DFT results

10H-silicon carbide (P3m1, #156), under 12 GPa by GGA-PBEsol → frequency of the lowest Γ-point optical mode (negative values denote imaginary frequencies) 90.03 cm^-1, mean clamped-ion dielectric constant 7.073, n_∞ (orientational average) 2.659, birefringence Δn (n_e − n_o) 0.054; vs experimental value: SiC (hexagonal, P63mc) at ambient pressure: refractive index = 2.68 (single crystal, at 495.9 nm, 298 K); SiC (phase not stated) at ambient pressure: electronic permittivity = 6.7 (approximate); SiC (α (4H or 6H)) at ambient pressure: size of the birefringence = 0.043 (single crystal, at 589 nm)
SeTe2 (P6_3mc, #186) by LDA → frequency of the lowest Γ-point optical mode (negative values denote imaginary frequencies) 27.75 cm^-1
half-Heusler TiPtGe (F-43m), +0.8% biaxial strain in the (001) plane by GGA-PBEsol → frequency of the lowest Γ-point optical mode (negative values denote imaginary frequencies) 196.0 cm^-1
Co2NiRu2 (P2/m, #10), (001)-plane biaxial strain: -2% by r²SCAN → frequency of the lowest Γ-point optical mode (negative values denote imaginary frequencies) 82.71 cm^-1
ClLiO4 (I-42m, #121) by LDA → frequency of the lowest Γ-point optical mode (negative values denote imaginary frequencies) 162.0 cm^-1, mean clamped-ion dielectric constant 2.567, n_∞ (orientational average) 1.602, birefringence Δn (n_e − n_o) 0.016
BiO2Y2 (I4/mmm, #139), +4.5% [100] uniaxial strain, lateral dimensions fixed by HSE → frequency of the lowest Γ-point optical mode (negative values denote imaginary frequencies) 47.89 cm^-1
CoGaIrSc (F-43m, #216) by r²SCAN → frequency of the lowest Γ-point optical mode (negative values denote imaginary frequencies) 176.8 cm^-1, electron-phonon coupling parameter 0.039, electron MFP at room temperature 58.68 nm
Ga5HfTi2 (I4mm, #107) by GGA-PBEsol → frequency of the lowest Γ-point optical mode (negative values denote imaginary frequencies) 50.90 cm^-1
Pb4SSe2Te (P4/mmm), -0.5% biaxial strain in the (001) plane by PET-MAD-S 1.6 (machine-learned potential) → frequency of the lowest Γ-point optical mode (negative values denote imaginary frequencies) -62.64 cm^-1
AuNi2PtSi2 (P3m1, #156) by PET-OMat-S (machine-learned potential) → frequency of the lowest Γ-point optical mode (negative values denote imaginary frequencies) 75.45 cm^-1
Ag2Ga2S3Te (C2, #5), (010)-plane biaxial strain: -0.75% by GGA-PBEsol → frequency of the lowest Γ-point optical mode (negative values denote imaginary frequencies) 22.52 cm^-1
ε-Cu3Sn (Pmmn), -0.8% biaxial strain in the (001) plane by r²SCAN → frequency of the lowest Γ-point optical mode (negative values denote imaginary frequencies) 89.76 cm^-1
TaPt (P4/nmm), -3% biaxial strain in the (100) plane by r²SCAN → frequency of the lowest Γ-point optical mode (negative values denote imaginary frequencies) 112.1 cm^-1
MgBeGe2P4 (I-4), -1.2% biaxial strain in the (001) plane by r²SCAN → frequency of the lowest Γ-point optical mode (negative values denote imaginary frequencies) 122.3 cm^-1, mean clamped-ion dielectric constant 9.238, n_∞ (orientational average) 3.039
hexagonal Sb2Te (P-3m1, #164), +1.6% [1-100] uniaxial strain, lateral dimensions fixed by r2SCAN+D3(BJ) → frequency of the lowest Γ-point optical mode (negative values denote imaginary frequencies) 21.35 cm^-1
Zr2AuAl3 (R-3m) by EAM (force field) → frequency of the lowest Γ-point optical mode (negative values denote imaginary frequencies) 60.99 cm^-1
Br2F2K2Ni (C2/m, #12) by r²SCAN → frequency of the lowest Γ-point optical mode (negative values denote imaginary frequencies) 72.34 cm^-1
Ba2N4TiZr (P4mm, #99) by HSE → frequency of the lowest Γ-point optical mode (negative values denote imaginary frequencies) 79.65 cm^-1
Mg2O8PbSnZn2 (C2/m, #12) by SevenNet-l3i5 (machine-learned potential) → frequency of the lowest Γ-point optical mode (negative values denote imaginary frequencies) 81.42 cm^-1
Al3Hf2W (R-3m, #166), +3% [0001] uniaxial strain, lateral dimensions fixed by r²SCAN → frequency of the lowest Γ-point optical mode (negative values denote imaginary frequencies) 102.2 cm^-1
LaRuAs2 (R-3m) by PET-MAD-S 1.6 (machine-learned potential) → frequency of the lowest Γ-point optical mode (negative values denote imaginary frequencies) 96.37 cm^-1
AuTa (P4/nmm, #129), +2.4% [100] uniaxial strain, lateral dimensions fixed by r²SCAN → frequency of the lowest Γ-point optical mode (negative values denote imaginary frequencies) 36.49 cm^-1
wurtzite cadmium(II) oxide, (10-10)-plane biaxial strain: +3% by GGA-PBEsol → frequency of the lowest Γ-point optical mode (negative values denote imaginary frequencies) 50.73 cm^-1
CdZn4Te4S (I-4) by GGA-PBEsol → frequency of the lowest Γ-point optical mode (negative values denote imaginary frequencies) 55.67 cm^-1
scandium triiodide (R-3, #148), (0001)-plane biaxial strain: +3% by rVV10 → frequency of the lowest Γ-point optical mode (negative values denote imaginary frequencies) 41.68 cm^-1
NbRu2Al (Fm-3m), +1.6% uniaxial strain along [001], other dimensions held by SevenNet-0 (machine-learned potential) → frequency of the lowest Γ-point optical mode (negative values denote imaginary frequencies) 14.44 cm^-1
silver zinc tin sulfide (Pc, #7) by r²SCAN → frequency of the lowest Γ-point optical mode (negative values denote imaginary frequencies) 33.59 cm^-1
AlCo2Fe (Fm-3m, #225), -0.75% axial strain in the [111] direction by EAM (force field) → frequency of the lowest Γ-point optical mode (negative values denote imaginary frequencies) 194.1 cm^-1
Au2CuFe (P4/mmm, #123) by HSE → frequency of the lowest Γ-point optical mode (negative values denote imaginary frequencies) 29.90 cm^-1
Au2GaAlO4 (Pmma) by PET-OMAD-S (machine-learned potential) → frequency of the lowest Γ-point optical mode (negative values denote imaginary frequencies) 58.60 cm^-1, average lattice thermal conductivity at room temperature 21.67 W/m-K, mean κ_lat of the monoisotopic crystal at room temperature 21.78 W/m-K
BAl3Sb4 (R3m), at 0.5 GPa by GGA-PBEsol → frequency of the lowest Γ-point optical mode (negative values denote imaginary frequencies) 38.37 cm^-1
caesium niobate (R3m, #160) by GGA-PBEsol → frequency of the lowest Γ-point optical mode (negative values denote imaginary frequencies) 154.3 cm^-1, mean clamped-ion dielectric constant 4.973, n_∞ (orientational average) 2.230, birefringence Δn (n_e − n_o) -0.189